Simulation summary

Crystal & Symmetry & Functional & Result \\
\hline
Au6Ag2Sb & C2/m & DFT (r2SCAN) & volume-normalized absorption cross section of a small nanosphere in water (400–700 nm) 20 μm²/μm³; volume-normalized absorption cross section of a small nanosphere in water (700–1350 nm) 3.3 μm²/μm³ \\
Ti2Mg2CaO7 & Cmc21 & DFT (r2SCAN) & average net Bader charge per Ca atom 1.59 e; average net Bader charge per Mg atom 1.76 e; average net Bader charge per Ti atom 2.33 e; average net Bader charge per O atom -1.39 e \\
L12 Al3Tm & - & DFT (r2SCAN) & formation energy -0.45 eV/atom \\
Fr2CaZn3F12 & R-3m & DFT (r2SCAN) & average net Bader charge per Fr atom 0.96 e; average net Bader charge per Ca atom 1.69 e; average net Bader charge per Zn atom 1.69 e; average net Bader charge per F atom -0.72 e \\
BiPr & P4/mmm & r2SCAN+rVV10 & wavelength of the dip in R(λ) 650 nm; R_min at the reflectivity dip 49 % \\
Li2Sr3 & P42/mnm & DFT (r2SCAN) & bulk modulus B0 13 GPa \\
Cu3PtSr2Sb4 & P-4m2 & DFT (r2SCAN) & first-neighbor distance r(Cu–Sb) 2.57 Å; first-neighbor distance r(Pt–Sb) 2.69 Å; first-neighbor distance r(Sr–Pt) 3.42 Å \\
La6SbAs2Te3 & C2/m & r2SCAN+rVV10 & calculated VBM–CBM gap 0.00 eV \\